Calculated properties

Q: What does PET-MAD-S 1.6 (machine-learned potential) give for AgAl (Cmmm)?
A: The enthalpy of formation is 0.02 eV per atom.